Simulation summary

With r²SCAN, we obtain for digallium pentatelluride [I4/m, #87] a shear modulus (Hill average) of 17.88 GPa, a Young's modulus (Hill average) of 40.74 GPa, an elastic constant C11 of 41.64 GPa, an elastic constant C12 of -3.38 GPa and an elastic constant C13 of 9.39 GPa.
Calculations on Sr4MgCdP2As2 [Pm] with SevenNet-l3i5 (machine-learned potential) yield a shear modulus (Hill average) of 15.20 GPa, a Young's modulus (Hill average) of 40.19 GPa, a Poisson's ratio (Hill average) of 0.322, a longitudinal speed of sound in a polycrystal of 3.788 km/s, a transverse speed of sound in a polycrystal of 1.939 km/s and an elastic Debye temperature of 211.2 K.
With SevenNet-0 (machine-learned potential), we obtain for ScHf3N2S2 [P3m1] a shear modulus (Hill average) of 70.34 GPa, a Young's modulus (Hill average) of 182.1 GPa, an elastic constant C11 of 237.2 GPa, an elastic constant C12 of 89.18 GPa, an elastic constant C13 of 105.5 GPa and an elastic constant C33 of 256.8 GPa.
With PET-OMAD-S (machine-learned potential), we obtain for Ru3Ti2Al [P-3m1] a shear modulus (Hill average) of 104.7 GPa, a Young's modulus (Hill average) of 268.4 GPa, a highest zone-centre vibration of the computed cell of 331.4 cm⁻¹, an energy of mixing from RuAl and RuTi in the Pm-3m structure of -79.71 meV/atom, a Poisson's ratio (Hill average) of 0.282 and a longitudinal speed of sound in a polycrystal of 6.342 km/s.
With PET-OMat-S+D3(BJ) (machine-learned potential), we obtain for BaZnAsI [R-3m, #166] a shear modulus (Hill average) of 12.51 GPa, a Young's modulus (Hill average) of 31.90 GPa, an elastic constant C11 of 46.70 GPa, an elastic constant C12 of 13.93 GPa, an elastic constant C13 of 13.46 GPa and an elastic constant C33 of 38.09 GPa.
With PET-MAD-S 1.6+D3(BJ) (machine-learned potential), we obtain for InGeS3 [P-31m, #162] a shear modulus (Hill average) of 29.51 GPa, a Young's modulus (Hill average) of 75.52 GPa, an elastic constant C11 of 116.1 GPa, an elastic constant C12 of 44.08 GPa, an elastic constant C13 of 32.34 GPa and an elastic constant C33 of 77.65 GPa.
Calculations on ordered Li2Sn0.5Si0.5S3 [Cm, #8] with SevenNet-0+D3(BJ) (machine-learned potential) yield a shear modulus (Hill average) of 12.42 GPa, a Young's modulus (Hill average) of 33.32 GPa, a Poisson's ratio (Hill average) of 0.342, a longitudinal speed of sound in a polycrystal of 4.521 km/s, a transverse speed of sound in a polycrystal of 2.216 km/s and an elastic Debye temperature of 272.6 K.
Calculations on Hf3CO2 [I4/mmm, #139] with SevenNet-l3i5 (machine-learned potential) yield a shear modulus (Hill average) of 85.35 GPa, a Young's modulus (Hill average) of 231.2 GPa, an elastic constant C11 of 393.1 GPa, an elastic constant C12 of 243.3 GPa, an elastic constant C13 of 190.1 GPa and an elastic constant C33 of 358.4 GPa.
Calculations on Sn3Ge8Si [P3m1, #156] with optB88-vdW yield a shear modulus (Hill average) of 31.19 GPa, a Young's modulus (Hill average) of 77.13 GPa, an elastic constant C11 of 92.41 GPa, an elastic constant C12 of 33.21 GPa, an elastic constant C13 of 18.40 GPa and an elastic constant C33 of 114.2 GPa.
Calculations on LaIr2B2N [I4/mmm] with PET-OMAD-S (machine-learned potential) yield a shear modulus (Hill average) of 70.78 GPa, a Young's modulus (Hill average) of 190.4 GPa, an elastic constant C11 of 275.2 GPa, an elastic constant C12 of 172.1 GPa, an elastic constant C13 of 156.8 GPa and an elastic constant C33 of 318.6 GPa.
With PBEsol, we obtain for Cs3AgTe [P63/m] a shear modulus (Hill average) of 3.58 GPa, a Young's modulus (Hill average) of 9.81 GPa, an elastic constant C11 of 14.54 GPa, an elastic constant C12 of 9.95 GPa, an elastic constant C13 of 10.42 GPa and an elastic constant C33 of 26.07 GPa.
Calculations on LuGa4N5 [I4/m, #87] with PET-OMAD-S+D3(BJ) (machine-learned potential) yield a shear modulus (Hill average) of 135.2 GPa, a Young's modulus (Hill average) of 337.4 GPa, an elastic constant C11 of 414.6 GPa, an elastic constant C12 of 154.5 GPa, an elastic constant C13 of 144.0 GPa and an elastic constant C33 of 312.6 GPa.
With PBEsol, we obtain for NaCaP [F-43m, #216] a shear modulus (Hill average) of 24.81 GPa, a Young's modulus (Hill average) of 61.62 GPa, an elastic constant C11 of 79.06 GPa, an elastic constant C12 of 20.11 GPa and an elastic constant C44 of 22.11 GPa.
Calculations on SrLaAu2Sb2 [P-3m1, #164] with PET-MAD-S 1.6 (machine-learned potential) yield a shear modulus (Hill average) of 25.70 GPa, a Young's modulus (Hill average) of 66.66 GPa, an elastic constant C11 of 108.5 GPa, an elastic constant C12 of 55.83 GPa, an elastic constant C13 of 33.27 GPa and an elastic constant C33 of 61.72 GPa.
With PET-OMat-S (machine-learned potential), we obtain for ordered Mg0.4Cd0.2Zn0.4Se [R3m, #160] a shear modulus (Hill average) of 18.40 GPa, a Young's modulus (Hill average) of 48.93 GPa, an elastic constant C11 of 73.82 GPa, an elastic constant C12 of 36.68 GPa, an elastic constant C13 of 31.33 GPa and an elastic constant C33 of 85.16 GPa.
With PET-OMat-S (machine-learned potential), we obtain for Ca2AuNi2 [Immm, #71] a shear modulus (Hill average) of 27.48 GPa, a Young's modulus (Hill average) of 72.93 GPa, a Poisson's ratio (Hill average) of 0.327, a longitudinal speed of sound in a polycrystal of 4.000 km/s, a transverse speed of sound in a polycrystal of 2.028 km/s and an elastic Debye temperature of 251.0 K.